Computed values

Li3Ni2SbO6 (C2/m), on the lattice of Li3Zn2SbO6 by LDA -> average nearest-neighbor distance 2.038 Å, average Ni-site bond length (6 nearest neighbors) 2.067 Å